Relaxed structures from a DFT study of these cases:
- an O vacancy with added 2 F near the interface of SiO2 on Si0.5Ge0.5(001) strained to Si
- an O vacancy near the interface of SiO2 on Si0.5Ge0.5(001) strained to Si

They can include metastable forms and reference structures, such as a clean host or a free molecule. Learned potentials proposed many of the starting structures, and made any amorphous part.

A periodic cell (F2Ge44H6O68Si89, charge +2), relaxed in r2SCAN:
209
Lattice="10.8886 0 0 0 10.8886 0 0.5626 0.159 30.5215" pbc="T T T"
O 2.863 8.152 0.137
O 8.377 2.665 0.249
Si 4.391 4.144 0.63
Si 1.689 7.08 0.583
Si 3.933 9.315 0.619
Si 1.315 1.23 0.705
Si 7.495 7.342 0.745
Si 9.13 9.099 0.733
Si 7.28 1.543 0.758
Si 9.451 3.777 0.827
Si 2.793 5.391 1.867
Ge 5.617 8.221 1.931
Ge 5.717 2.797 2.045
Si 8.309 5.49 1.98
Ge 0.131 8.23 1.953
Si 2.81 10.871 1.997
Si 8.273 10.816 2.109
Ge 0.104 2.628 2.169
Ge 4.214 1.382 3.347
Ge 4.201 6.76 3.296
Si 1.525 4.076 3.388
Ge 9.706 6.786 3.413
Si 1.484 9.549 3.419
Ge 9.616 1.26 3.547
Si 7.019 4.158 3.463
Si 6.872 9.546 3.471
Si 2.87 8.169 4.729
Si 2.878 2.753 4.774
Si 8.316 2.76 4.842
Ge 0.159 5.389 4.837
Ge 5.549 5.429 4.821
Si 8.298 8.184 4.777
Ge 0.138 10.803 4.918
Ge 5.522 10.888 4.857
Ge 1.539 1.375 6.218
Ge 6.953 1.387 6.227
Si 4.18 4.073 6.214
Si 9.653 4.064 6.248
Ge 1.559 6.807 6.194
Ge 6.968 6.82 6.211
Si 4.146 9.503 6.207
Si 9.601 9.478 6.253
Ge 5.567 2.763 7.63
Si 2.853 5.406 7.617
Si 8.287 5.403 7.611
Ge 5.569 8.207 7.622
Ge 11.026 8.16 7.615
Si 2.826 10.84 7.617
Si 8.276 10.856 7.621
Ge 0.147 2.74 7.655
Ge 4.17 1.348 8.996
Ge 9.613 1.342 9.042
Si 1.532 4.08 9.046
Si 6.954 4.087 9.033
Ge 4.194 6.783 9.027
Ge 9.64 6.769 9.017
Si 1.497 9.504 9.029
Si 6.943 9.546 9.04
Si 2.877 2.737 10.424
Si 8.26 2.741 10.436
Ge 11.018 5.39 10.447
Si 2.843 8.164 10.418
Si 8.29 8.166 10.385
Ge 11 10.824 10.442
Ge 5.544 10.89 10.434
Ge 5.583 5.406 10.461
Ge 1.54 1.338 11.806
Si 9.598 4.076 11.823
Si 4.172 9.518 11.795
Si 9.579 9.487 11.809
Ge 6.884 1.411 11.881
Si 4.204 4.055 11.859
Ge 1.535 6.77 11.861
Ge 6.986 6.812 11.852
Ge 10.986 2.709 13.153
Ge 10.955 8.135 13.208
Ge 5.584 8.242 13.203
Si 2.857 10.823 13.22
Si 8.19 10.802 13.167
Si 2.891 5.366 13.27
Si 8.303 5.409 13.274
Ge 5.521 2.796 13.402
Ge 9.568 1.271 14.476
Si 1.49 3.995 14.57
Ge 4.268 6.823 14.621
Si 1.46 9.472 14.552
Ge 4.164 1.242 14.744
Ge 9.619 6.798 14.727
Si 6.92 9.537 14.688
Si 6.997 4.164 14.772
Si 10.985 10.84 15.829
Si 2.856 8.209 15.943
Si 2.496 2.407 16.006
Si 8.359 2.667 15.976
Ge 11.064 5.318 16.038
Si 8.368 8.325 16.09
Ge 5.975 5.919 16.151
Ge 5.628 10.873 16.214
F 4.034 3.702 16.347
O 1.115 1.205 16.443
Si 1.618 6.727 17.225
Si 9.989 3.663 17.329
Si 3.979 9.611 17.404
Si 9.541 9.856 17.397
Si 7.329 1.186 17.452
Si 4.532 4.767 17.484
O 2.274 2.763 17.658
Si 0.76 2.144 17.843
F 3.099 5.517 17.925
Ge 7.067 7.344 17.854
O 8.455 10.973 17.938
H 3.014 10.561 18.033
O 6.866 2.062 18.749
H 9.56 4.111 18.656
O 1.127 7.209 18.675
O 10.092 9.02 18.697
O 5.038 3.972 18.753
Si 5.363 8.613 18.944
O 0.391 1.141 19.035
Si 6.399 3.418 19.489
O 7.55 4.56 19.466
O 9.642 6.473 19.503
Si 10.684 7.721 19.482
Si 8.059 6.099 19.735
O 5.924 9.924 19.755
O 4.8 7.539 20.052
Si 11.006 1.236 20.656
O 11.153 8.18 20.944
O 9.419 1.2 21.012
O 5.942 3.084 20.968
O 0.781 2.637 21.066
O 7.822 6.377 21.314
Si 5.687 10.433 21.289
O 0.8 10.8 21.286
O 4.687 0.802 21.386
O 3.339 3.019 21.509
Si 4.61 7.669 21.679
Si 4.767 2.361 21.823
O 7.117 10.907 21.831
O 1.647 4.998 21.875
Si 11.021 9.464 21.938
Si 1.847 3.382 22.038
O 3.08 7.288 22.011
Si 8.665 0.276 22.141
O 5.014 9.189 22.083
O 9.435 9.738 22.14
O 5.556 6.638 22.462
Si 7.059 6.123 22.744
Si 2.369 6.086 22.842
O 7.053 4.558 23.17
O 5.238 2.564 23.348
O 0.851 9.17 23.334
O 1.535 2.822 23.512
O 8.78 0.995 23.566
O 3.507 5.249 23.626
O 1.36 6.689 23.934
O 7.697 7.002 23.93
Si 6.261 3.532 24.166
H 1.957 3.201 24.291
Si 0.692 8.05 24.497
O 10.035 7.744 24.742
Si 8.129 1.212 25.031
O 7.257 2.578 24.995
O 5.397 4.428 25.195
Si 3.945 5.131 25.175
Si 8.61 7.234 25.253
O 7.219 10.802 25.411
O 2.787 4.183 25.805
O 4.028 6.593 25.839
O 1.372 8.57 25.841
O 8.747 5.82 26.04
O 9.359 1.417 26.05
O 8.009 8.39 26.218
O 5.477 8.821 26.188
H 2.804 10.601 26.332
Si 6.908 9.563 26.427
O 0.787 2.683 26.645
Si 4.571 7.678 26.92
Si 2.163 9.44 26.958
Si 2.058 3.562 27.113
Si 10.194 2.235 27.162
O 9.393 3.611 27.497
Si 8.991 5.186 27.515
O 3.3 8.44 27.576
O 3.132 2.619 27.858
O 5.289 4.17 27.928
O 6.925 10.191 27.923
O 5.443 6.848 28.013
O 1.64 4.79 28.065
O 1.12 9.957 28.083
O 10.197 6.04 28.213
O 5.4 1.468 28.253
O 7.619 5.34 28.348
O 10.396 1.203 28.4
Si 4.584 2.832 28.531
Si 6.035 5.457 28.602
Si 6.168 0.244 28.997
Si 0.604 5.534 29.052
Si 11.036 10.763 29.091
O 9.909 9.748 29.681
O 1.424 6.725 29.778
H 7.751 7.273 29.838
O 5.104 10.222 29.817
O 7.254 0.919 29.978
O 4.436 3.129 30.12
O 10.943 4.46 30.12
H 2.436 2.277 30.21
O 5.754 5.395 30.207
O 0.947 0.306 30.426

A periodic cell (F2Ge44H6O68Si89), relaxed in r2SCAN:
209
Lattice="10.8886 0 0 0 10.8886 0 0.5626 0.159 30.5215" pbc="T T T"
O 2.86 8.143 0.128
O 8.369 2.652 0.241
Si 4.389 4.136 0.626
Si 1.689 7.07 0.587
Si 3.935 9.304 0.61
Si 1.312 1.219 0.701
Si 7.494 7.334 0.75
Si 9.132 9.091 0.732
Si 7.274 1.527 0.754
Si 9.441 3.763 0.828
Si 2.788 5.377 1.867
Ge 5.61 8.207 1.933
Ge 5.708 2.781 2.042
Si 8.301 5.475 1.985
Ge 0.128 8.214 1.957
Si 2.804 10.855 1.994
Si 8.265 10.803 2.109
Ge 0.09 2.607 2.168
Ge 4.192 6.746 3.304
Ge 4.204 1.367 3.352
Si 1.514 4.06 3.385
Ge 9.698 6.772 3.419
Si 1.478 9.533 3.426
Si 7.005 4.141 3.469
Si 6.863 9.533 3.474
Ge 9.603 1.244 3.556
Si 2.856 8.15 4.743
Si 2.863 2.738 4.777
Ge 0.148 5.369 4.844
Ge 5.534 5.411 4.833
Si 8.285 8.168 4.784
Si 8.299 2.74 4.855
Ge 0.126 10.786 4.927
Ge 5.511 10.871 4.865
Ge 1.526 1.362 6.223
Ge 6.937 1.368 6.246
Si 4.158 4.054 6.229
Ge 1.544 6.785 6.211
Ge 6.953 6.806 6.22
Si 4.134 9.486 6.218
Si 9.639 4.045 6.258
Si 9.585 9.459 6.265
Ge 5.542 2.741 7.647
Si 2.831 5.381 7.644
Si 8.271 5.386 7.619
Ge 11.003 8.134 7.632
Ge 5.553 8.187 7.638
Si 2.812 10.827 7.624
Si 8.258 10.832 7.643
Ge 11.021 2.719 7.668
Ge 4.148 1.327 9.021
Si 6.933 4.072 9.04
Ge 9.616 6.744 9.039
Ge 4.18 6.761 9.047
Si 1.479 9.491 9.029
Ge 9.602 1.32 9.057
Si 1.503 4.053 9.079
Si 6.921 9.522 9.069
Si 8.241 2.724 10.437
Si 8.263 8.134 10.417
Si 2.821 8.156 10.419
Si 2.854 2.709 10.461
Ge 5.568 5.382 10.485
Ge 10.979 5.361 10.483
Ge 10.986 10.797 10.458
Ge 5.519 10.867 10.464
Ge 1.521 1.296 11.841
Si 4.141 9.492 11.827
Si 9.566 9.456 11.827
Ge 6.877 1.402 11.888
Si 4.189 4.034 11.89
Si 9.539 4.047 11.867
Ge 1.518 6.76 11.852
Ge 6.967 6.776 11.899
Ge 10.941 2.664 13.16
Ge 10.938 8.096 13.222
Ge 5.539 8.197 13.229
Si 8.176 10.786 13.171
Si 2.875 5.384 13.267
Si 2.821 10.77 13.279
Ge 5.537 2.781 13.425
Si 8.24 5.361 13.364
Ge 9.544 1.235 14.506
Si 1.42 4.017 14.509
Si 1.438 9.388 14.61
Ge 4.167 1.221 14.737
Ge 9.628 6.738 14.748
Ge 4.239 6.81 14.683
Si 6.888 9.517 14.671
Si 6.899 4.168 14.921
Si 10.959 10.778 15.845
Si 2.791 2.747 15.909
Si 8.338 2.634 16.008
F 3.961 3.894 16.038
Si 2.765 8.077 16.04
Si 8.331 8.272 16.029
Ge 11.125 5.342 16.072
Ge 5.612 10.842 16.224
Ge 5.713 5.838 16.385
O 1.105 1.011 16.492
Si 10.042 3.616 17.269
Si 9.523 9.748 17.345
Si 1.94 6.333 17.422
Si 3.955 9.551 17.398
Si 7.347 1.115 17.484
O 2.339 2.78 17.526
Si 0.844 2.095 17.695
Ge 7.042 7.35 17.794
O 8.457 10.867 17.948
Si 4.106 5.064 18.011
H 3.029 10.523 18.051
O 4.983 3.686 18.371
H 9.63 4.003 18.63
O 10.166 8.87 18.573
O 6.905 1.97 18.806
O 1.194 6.973 18.757
Si 5.447 8.697 18.933
O 0.488 1.269 19.036
Si 6.287 3.391 19.292
O 7.434 4.561 19.265
Si 10.731 7.58 19.402
F 3.896 5.532 19.541
O 9.62 6.384 19.456
Si 8.015 6.062 19.609
O 5.973 10.048 19.718
O 5.016 7.684 20.142
Si 11.004 1.305 20.614
O 5.819 3.253 20.821
O 11.108 8.151 20.874
O 9.407 1.27 20.956
O 0.71 2.695 21.154
O 7.76 6.306 21.205
Si 5.678 10.569 21.229
O 0.735 10.816 21.221
O 4.649 0.917 21.263
O 3.265 3.085 21.512
Si 4.726 2.47 21.709
Si 4.713 7.807 21.726
O 7.073 0.209 21.827
Si 10.931 9.462 21.806
O 1.638 5.096 21.892
O 3.182 7.366 22.015
O 9.336 9.751 21.966
Si 8.65 0.331 22.056
Si 1.795 3.472 22.059
O 5.024 9.361 22.1
O 5.662 6.847 22.608
Si 7.127 6.171 22.692
Si 2.433 6.171 22.811
O 5.247 2.618 23.234
O 7.044 4.619 23.162
O 0.697 9.202 23.247
O 8.853 0.939 23.536
O 1.503 2.956 23.558
O 3.546 5.293 23.601
O 7.964 6.99 23.814
O 1.458 6.8 23.929
Si 6.259 3.544 24.093
H 1.962 3.351 24.308
Si 0.754 8.149 24.463
O 7.267 2.562 24.886
Si 8.15 1.206 24.962
O 10.18 7.756 24.97
Si 3.967 5.135 25.146
O 5.388 4.375 25.18
Si 8.696 7.233 25.237
O 7.231 10.81 25.386
O 1.556 8.815 25.677
O 2.781 4.221 25.792
O 4.073 6.58 25.842
O 9.355 1.44 26.014
O 8.739 5.815 26.037
O 7.987 8.376 26.151
O 5.469 8.838 26.189
Si 6.914 9.567 26.39
O 0.794 2.687 26.64
H 2.957 10.719 26.556
Si 4.584 7.676 26.918
Si 2.236 9.51 26.965
Si 10.194 2.233 27.135
Si 2.068 3.572 27.093
O 9.398 3.607 27.491
Si 8.997 5.183 27.506
O 3.297 8.417 27.57
O 3.153 2.628 27.823
O 5.312 4.171 27.92
O 6.937 10.189 27.895
O 5.461 6.856 28.019
O 1.098 9.924 28.046
O 1.648 4.778 28.073
O 5.407 1.462 28.246
O 10.207 6.033 28.202
O 10.391 1.182 28.362
O 7.633 5.338 28.355
Si 4.598 2.834 28.513
Si 6.048 5.46 28.602
Si 6.176 0.23 28.98
Si 0.605 5.523 29.053
Si 11.036 10.749 29.063
O 9.913 9.744 29.677
O 1.421 6.714 29.78
H 7.751 7.27 29.841
O 5.112 10.202 29.799
O 7.258 0.902 29.967
O 4.438 3.13 30.099
O 10.931 4.452 30.116
H 2.447 2.284 30.228
O 5.756 5.39 30.205
O 0.971 0.305 30.377

A periodic cell (F2Ge44H6O68Si89, charge +2), relaxed in r2SCAN:
209
Lattice="10.8886 0 0 0 10.8886 0 0.5626 0.159 30.5215" pbc="T T T"
O 2.854 8.168 0.148
O 8.375 2.67 0.259
Si 4.392 4.142 0.595
Si 1.687 7.082 0.563
Si 3.931 9.329 0.61
Si 1.309 1.228 0.675
Si 7.281 1.537 0.74
Si 7.487 7.343 0.736
Si 9.127 9.102 0.715
Si 9.453 3.785 0.817
Si 2.806 5.398 1.866
Ge 5.617 8.229 1.935
Ge 5.707 2.793 2.033
Si 8.306 5.497 1.985
Ge 0.125 8.231 1.95
Si 2.808 10.887 1.997
Si 8.286 10.82 2.115
Ge 0.116 2.633 2.16
Ge 4.214 1.392 3.348
Ge 4.203 6.772 3.292
Si 1.533 4.086 3.378
Si 7.01 4.156 3.443
Ge 9.706 6.794 3.411
Si 1.483 9.555 3.401
Ge 9.626 1.275 3.538
Si 6.877 9.554 3.469
Si 2.87 8.183 4.748
Si 2.885 2.769 4.796
Ge 0.169 5.402 4.845
Ge 5.56 5.443 4.83
Si 8.304 8.193 4.801
Si 8.314 2.771 4.857
Ge 0.147 10.81 4.927
Ge 5.532 10.904 4.867
Ge 1.545 1.382 6.219
Ge 6.958 1.397 6.24
Si 4.198 4.095 6.225
Si 9.662 4.078 6.245
Ge 1.557 6.823 6.203
Ge 6.971 6.825 6.22
Si 4.155 9.523 6.209
Si 9.614 9.492 6.263
Si 2.867 5.437 7.646
Si 8.304 5.416 7.64
Ge 5.57 8.22 7.643
Si 2.846 10.864 7.65
Ge 0.153 2.749 7.673
Ge 5.585 2.782 7.672
Ge 0.15 8.177 7.661
Si 8.293 10.874 7.652
Ge 4.184 1.375 9.029
Si 1.545 4.095 9.043
Ge 9.644 6.781 9.044
Si 6.948 9.557 9.045
Ge 9.633 1.358 9.065
Si 6.986 4.102 9.07
Ge 4.194 6.821 9.055
Si 1.513 9.54 9.056
Si 8.287 8.184 10.421
Si 2.886 2.776 10.468
Si 8.305 2.751 10.504
Ge 5.59 5.434 10.486
Ge 11.036 5.393 10.475
Si 2.859 8.221 10.483
Ge 5.569 10.905 10.471
Ge 11.029 10.867 10.502
Si 9.589 9.508 11.822
Ge 1.565 1.396 11.862
Ge 6.91 1.414 11.913
Si 4.226 4.088 11.892
Si 9.675 4.06 11.894
Ge 1.544 6.786 11.857
Ge 6.972 6.834 11.876
Si 4.192 9.583 11.87
Ge 10.953 8.136 13.21
Si 8.226 10.818 13.225
Ge 11.091 2.747 13.335
Si 2.919 5.438 13.295
Si 8.289 5.388 13.259
Ge 5.585 8.263 13.278
Si 2.909 10.948 13.318
Ge 5.551 2.805 13.431
Si 1.479 9.518 14.474
Ge 9.598 1.277 14.551
Si 1.632 4.112 14.718
Ge 9.569 6.771 14.663
Ge 4.239 6.872 14.693
Si 6.923 9.568 14.745
Si 7.003 4.167 14.793
Ge 4.17 1.416 14.901
Si 10.979 10.728 15.846
Si 2.784 8.3 15.941
Si 8.349 2.657 16.042
Ge 11.009 5.41 16.013
Si 8.271 8.171 16.082
Ge 5.774 5.727 16.197
Ge 5.647 10.932 16.291
Si 3.044 3.027 16.356
O 1.092 0.905 16.581
Si 1.586 6.777 17.225
Si 10.082 3.631 17.252
Si 9.545 9.628 17.323
Si 4 9.613 17.418
Si 4.63 4.251 17.546
F 2.772 5.727 17.49
Si 7.449 1.097 17.565
Si 0.777 1.996 17.746
O 2.26 2.671 17.791
Ge 6.996 7.129 17.824
O 8.506 10.78 17.8
O 5.852 3.255 17.988
H 3.1 10.548 18.151
H 9.737 4.071 18.609
O 1.128 7.213 18.708
O 10.046 8.914 18.7
Si 5.387 8.523 18.917
O 11.148 1.175 19.032
F 4.214 4.748 19.008
O 7.397 1.73 19.081
Si 6.697 3.161 19.381
O 7.736 4.399 19.536
O 9.656 6.394 19.53
Si 10.681 7.654 19.502
Si 8.087 5.979 19.717
O 6.008 9.818 19.728
O 4.77 7.517 20.049
Si 10.934 1.233 20.64
O 5.786 3.129 20.686
O 11.124 8.135 20.969
O 9.365 1.182 21.057
O 0.697 2.622 21.1
O 4.697 0.792 21.195
Si 5.681 10.403 21.219
O 7.752 6.369 21.258
O 0.742 10.783 21.251
O 3.268 2.966 21.463
Si 4.734 2.351 21.634
Si 4.568 7.676 21.659
O 1.604 4.981 21.865
Si 10.984 9.448 21.912
O 7.066 10.878 21.874
Si 1.798 3.36 22.017
O 3.041 7.288 22.002
O 4.941 9.212 22.039
Si 8.626 0.225 22.145
O 9.392 9.687 22.125
O 5.524 6.686 22.493
Si 7.022 6.127 22.693
Si 2.33 6.078 22.807
O 5.28 2.533 23.148
O 7.018 4.557 23.106
O 0.819 9.182 23.321
O 1.522 2.824 23.514
O 8.787 0.904 23.592
O 3.473 5.242 23.592
O 1.337 6.684 23.923
O 7.704 6.97 23.893
Si 6.23 3.488 24.047
H 1.972 3.225 24.264
Si 0.676 8.052 24.466
O 10.025 7.749 24.757
O 7.221 2.548 24.908
Si 8.098 1.194 25.011
O 5.342 4.323 25.118
Si 3.933 5.1 25.122
Si 8.595 7.219 25.217
O 7.179 10.802 25.438
O 2.76 4.191 25.791
O 4.068 6.545 25.824
O 1.362 8.572 25.817
O 8.739 5.81 26.027
O 9.302 1.433 26.065
O 7.97 8.359 26.196
O 5.444 8.819 26.195
H 2.825 10.579 26.349
Si 6.886 9.542 26.416
O 0.775 2.668 26.646
Si 4.558 7.649 26.9
Si 2.159 9.414 26.937
Si 10.174 2.233 27.149
Si 2.052 3.551 27.087
O 9.399 3.617 27.517
Si 8.995 5.191 27.496
O 3.273 8.386 27.562
O 3.142 2.613 27.827
O 5.312 4.165 27.91
O 6.918 10.152 27.931
O 5.437 6.847 28.017
O 1.645 4.761 28.075
O 1.124 9.94 28.079
O 5.417 1.468 28.249
O 10.204 6.046 28.199
O 10.388 1.196 28.393
O 7.633 5.355 28.353
Si 4.59 2.832 28.496
Si 6.045 5.459 28.58
Si 6.175 0.234 28.978
Si 0.608 5.532 29.03
Si 11.036 10.757 29.065
O 9.908 9.743 29.672
O 1.432 6.721 29.765
H 7.745 7.267 29.832
O 5.099 10.239 29.82
O 7.265 0.902 29.972
O 4.424 3.135 30.092
O 10.94 4.482 30.125
H 2.429 2.271 30.177
O 5.765 5.392 30.194
O 0.939 0.297 30.418

A periodic cell (F2Ge44H6O68Si89, charge +2), relaxed in r2SCAN:
209
Lattice="10.8886 0 0 0 10.8886 0 0.5626 0.159 30.5215" pbc="T T T"
O 2.858 8.166 0.139
O 8.379 2.671 0.254
Si 4.394 4.149 0.598
Si 1.688 7.085 0.557
Si 3.936 9.326 0.599
Si 1.31 1.226 0.668
Si 7.285 1.54 0.736
Si 7.492 7.339 0.727
Si 9.128 9.1 0.708
Si 9.457 3.784 0.815
Si 2.805 5.401 1.86
Ge 0.128 8.233 1.943
Ge 5.622 8.225 1.922
Ge 5.712 2.796 2.027
Si 8.312 5.496 1.979
Si 2.812 10.883 1.985
Si 8.289 10.818 2.105
Ge 0.123 2.633 2.152
Ge 4.22 1.388 3.334
Ge 4.211 6.769 3.28
Si 1.538 4.083 3.369
Si 7.019 4.154 3.436
Ge 9.714 6.792 3.403
Si 1.49 9.551 3.392
Ge 9.634 1.27 3.525
Si 6.882 9.549 3.456
Si 2.879 8.177 4.735
Si 2.89 2.764 4.782
Si 8.324 2.765 4.843
Ge 0.176 5.397 4.835
Ge 5.567 5.44 4.816
Si 8.309 8.19 4.788
Ge 0.154 10.807 4.915
Ge 5.536 10.898 4.853
Ge 1.553 1.376 6.205
Ge 6.967 1.389 6.22
Si 4.208 4.086 6.205
Si 9.671 4.069 6.232
Ge 1.571 6.813 6.19
Ge 6.98 6.819 6.206
Si 4.163 9.514 6.195
Si 9.62 9.488 6.248
Ge 5.592 2.772 7.649
Si 2.885 5.424 7.631
Si 8.313 5.407 7.621
Ge 0.158 8.168 7.636
Ge 5.578 8.212 7.629
Si 2.853 10.854 7.63
Si 8.298 10.87 7.636
Ge 0.162 2.741 7.66
Ge 4.196 1.359 9.004
Si 1.566 4.079 9.025
Si 6.991 4.091 9.044
Ge 4.21 6.807 9.044
Ge 9.66 6.77 9.019
Si 1.519 9.527 9.032
Si 6.957 9.551 9.029
Ge 9.638 1.352 9.051
Si 2.899 2.748 10.448
Ge 11.063 5.389 10.444
Si 8.305 8.176 10.392
Si 8.307 2.749 10.482
Ge 5.61 5.418 10.473
Si 2.862 8.205 10.458
Ge 11.031 10.848 10.476
Ge 5.571 10.893 10.454
Ge 1.575 1.357 11.836
Ge 1.55 6.784 11.849
Ge 7.01 6.823 11.848
Si 9.604 9.485 11.809
Si 4.188 9.563 11.844
Ge 6.914 1.407 11.888
Si 4.237 4.065 11.863
Si 9.694 4.065 11.851
Si 8.379 5.432 13.24
Ge 10.966 8.129 13.226
Ge 5.592 8.235 13.225
Si 8.228 10.798 13.188
Ge 11.081 2.72 13.271
Si 2.924 5.411 13.263
Si 2.882 10.888 13.31
Ge 5.56 2.796 13.408
Ge 9.633 1.23 14.5
Si 1.48 9.46 14.549
Ge 4.264 6.838 14.646
Si 1.576 4.104 14.651
Si 7.091 4.176 14.691
Ge 9.627 6.794 14.749
Si 6.925 9.531 14.688
Ge 4.137 1.373 14.836
Si 8.408 2.644 15.95
Si 10.962 10.722 15.889
Si 2.819 8.19 15.969
Ge 11.091 5.393 16.089
Ge 5.872 5.758 16.107
Si 8.27 8.231 16.117
Si 2.933 2.998 16.25
Ge 5.638 10.877 16.201
O 1.069 0.941 16.573
F 5.744 2.814 16.658
Si 4.77 4.045 17.158
Si 10.056 3.623 17.255
Si 1.725 6.674 17.369
Si 3.998 9.599 17.378
Si 9.456 9.75 17.405
Si 7.351 1.179 17.463
O 2.232 2.728 17.743
Si 0.764 2.017 17.758
Ge 6.961 7.169 17.831
F 2.909 5.721 17.919
O 8.444 10.931 17.918
H 3.069 10.559 18.04
H 9.596 4.052 18.583
O 5.11 3.989 18.744
O 1.071 7.299 18.704
O 6.935 1.987 18.823
O 9.953 8.981 18.758
Si 5.339 8.552 18.931
O 11.197 1.169 19.048
Si 6.414 3.365 19.504
O 7.621 4.457 19.534
O 9.614 6.424 19.516
Si 10.62 7.704 19.51
Si 8.044 6.019 19.731
O 5.923 9.857 19.751
O 4.747 7.52 20.058
Si 10.943 1.234 20.65
O 9.357 1.185 21.016
O 5.914 3.059 20.983
O 11.061 8.156 20.989
O 0.714 2.616 21.123
O 7.759 6.368 21.294
Si 5.655 10.401 21.268
O 0.737 10.789 21.281
O 4.658 0.777 21.354
O 3.296 2.982 21.536
Si 4.563 7.659 21.674
Si 4.734 2.33 21.812
O 1.606 4.975 21.885
Si 10.969 9.462 21.948
O 7.068 10.877 21.854
O 3.032 7.283 22.017
Si 8.614 0.271 22.145
Si 1.804 3.357 22.053
O 4.964 9.178 22.083
O 9.392 9.742 22.207
O 5.508 6.64 22.483
Si 7.011 6.112 22.721
Si 2.327 6.074 22.83
O 7.01 4.549 23.168
O 5.207 2.529 23.349
O 0.832 9.173 23.338
O 1.506 2.828 23.547
O 8.728 1.023 23.562
O 3.474 5.246 23.618
O 1.331 6.674 23.944
O 7.67 6.982 23.913
Si 6.22 3.516 24.15
H 1.975 3.212 24.295
Si 0.669 8.043 24.482
O 10.011 7.746 24.743
Si 8.094 1.227 25.023
O 7.215 2.586 25.019
O 5.361 4.413 25.191
Si 3.923 5.134 25.154
Si 8.584 7.225 25.223
O 7.199 10.807 25.419
O 2.765 4.195 25.807
O 4.014 6.59 25.838
O 1.341 8.553 25.845
O 8.734 5.814 26.026
O 9.327 1.425 26.053
O 7.976 8.369 26.205
O 5.451 8.833 26.19
H 2.789 10.589 26.305
Si 6.894 9.556 26.409
O 0.776 2.674 26.657
Si 4.552 7.68 26.907
Si 2.147 9.43 26.933
Si 2.051 3.555 27.099
Si 10.174 2.236 27.15
O 9.389 3.617 27.509
Si 8.986 5.191 27.494
O 3.282 8.438 27.574
O 3.136 2.613 27.84
O 5.298 4.173 27.923
O 6.925 10.174 27.919
O 5.428 6.857 28.012
O 1.645 4.771 28.079
O 1.123 9.966 28.077
O 10.196 6.044 28.199
O 5.414 1.477 28.253
O 7.622 5.358 28.348
O 10.375 1.206 28.401
Si 4.584 2.837 28.507
Si 6.036 5.469 28.579
Si 6.177 0.242 28.974
Si 0.602 5.539 29.029
Si 11.027 10.766 29.067
O 9.904 9.741 29.663
O 1.424 6.732 29.76
H 7.756 7.261 29.822
O 5.107 10.235 29.81
O 7.267 0.907 29.968
O 4.42 3.138 30.103
O 10.943 4.485 30.123
H 2.428 2.256 30.159
O 5.759 5.403 30.194
O 0.922 0.299 30.426
